DFT results

Q: What does r2SCAN+rVV10 give for monoclinic cesium bismuth indium sulfide (Cs2BiInS4) (P2/c, No. 13)?
A: The bulk modulus B is 46 GPa.

Q: What does r2SCAN+rVV10 give for monoclinic rubidium cerium gadolinium sulfide (Rb5Ce2GdS8) (C2/m, No. 12)?
A: The bulk modulus B is 39 GPa.

Task: estimate the DFT-PBEsol result for trigonal TaV2Ge2C2 (P-3m1, No. 164).
Answer: bulk modulus B 193 GPa

Q: What does r2SCAN+U give for BaW2O6 (C2/m)?
A: The bulk modulus B is 91 GPa.

Q: What does r2SCAN+rVV10 give for TaNb3Pt4In3Ga (I222)?
A: The bulk modulus B is 175 GPa.

Task: estimate the r2SCAN+rVV10 result for monoclinic cesium hafnium telluride (CsHf2Te4) (P2/m, No. 10).
Answer: bulk modulus B 27 GPa

Task: estimate the DFT-r2SCAN result for rhombohedral sodium barium tantalum oxide (NaBa3TaO6) (R-3c, No. 167).
Answer: bulk modulus B 93 GPa

Task: estimate the r2SCAN+D4 result for Ra2PO2N2H (P212121).
Answer: bulk modulus B 73 GPa